r²SCAN run on Ta2Nb2Rh (I4/mmm) finished: ρλ product along the least favorable axis = 19.9 ×10⁻¹⁶ Ω m²
r²SCAN run on monoclinic Ag4In2Al (Cm, no. 8) finished: ρλ product along the least favorable axis = 15.1 ×10⁻¹⁶ Ω m²
r²SCAN run on orthorhombic NiRuZnAl (Pmmm, no. 47) finished: ρλ product along the least favorable axis = 16.5 ×10⁻¹⁶ Ω m²
r²SCAN run on orthorhombic SmAuAs2 (Pnma, no. 62) finished: ρλ product along the least favorable axis = 247 ×10⁻¹⁶ Ω m²
r²SCAN run on tetragonal Ta4FeNi (P4/mcc, no. 124) finished: ρλ product along the least favorable axis = 16.1 ×10⁻¹⁶ Ω m², spin polarization P of the electric current = 24 %
r²SCAN run on tetragonal CaTi4Rh5 (P4/mmm, no. 123) finished: ρλ product along the least favorable axis = 57.5 ×10⁻¹⁶ Ω m²
r²SCAN run on Sc2Hf3Al (Cmmm) finished: ρλ product along the least favorable axis = 20.2 ×10⁻¹⁶ Ω m²
r²SCAN run on tetragonal Hf4PtAl (I422, no. 97) finished: ρλ product along the least favorable axis = 34.5 ×10⁻¹⁶ Ω m²